crystal	system	theory	remark	thermochemical threshold energy at 0 K [eV]
the gas-phase dissociative ionization e⁻ + CH3CO → CH2=C=O⁺ + H + 2 e⁻	parent molecule: acetyl radical	r2SCAN-D4//ωB97X-D3(BJ)	not checked against measurements	11.24